Calculated properties

DFT (r2SCAN) run on CuBS2 (space group Pna21) finished: decomposition energy ΔEd (compound minus competing phases) = -12 meV/atom
DFT (r2SCAN) run on Zr(CN2)2 (space group P42/mnm) finished: decomposition energy ΔEd (compound minus competing phases) = 96 meV/atom
DFT (r2SCAN) run on Pt2AuAl (space group P4/mmm) finished: decomposition energy ΔEd (compound minus competing phases) = 22 meV/atom, density of states at the Fermi energy = 0.24 per eV per atom
DFT (r2SCAN) run on SrLaAlTiO6 (space group P4bm) finished: decomposition energy ΔEd (compound minus competing phases) = 8 meV/atom